DFT results

compound  symmetry  functional  result
Y3Zn  Immm  r²SCAN  states at the Fermi level per eV per atom of its element (Y 4d) 1.06; states at the Fermi level per eV per atom of its element (Zn 3d) 0.018
CsKGa2Br8  R-3  r2SCAN+rVV10  energy above hull 6 meV/atom; cohesive energy 3.01 eV/atom; density 3.77 g/cm³
Ba2Ag2US5  C2/m  r2SCAN+rVV10 shifted to the HSE06 gap  refractive index at long wavelengths 2.39; electronic permittivity 5.73; refractive index at 589 nm 2.60; birefringence at long wavelengths 0.128; birefringence at 589 nm 0.327; onset of direct absorption at 1 per μm 2.23 eV
Sc2Co3Al9  Cmcm  r²SCAN  interband ε2 (3 eV) 20; interband ε2 (5 eV) 11
K2PbZnCl6  R-3  HSE  calculated least direct gap 4.64 eV; calculated band gap with spin-orbit coupling 3.75 eV; calculated least direct gap with spin-orbit coupling 4.30 eV
V3PtC  Imma  r²SCAN  mean Bader charge (V) 1.29 e; mean Bader charge (Pt) -1.87 e; mean Bader charge (C) -1.99 e
struvite-type TlMgPO4·6H2O  -  r2SCAN+rVV10  density 3.12 g/cm³
BaLaCuTe3  Cmcm  r2SCAN+rVV10  formation energy -1.53 eV per atom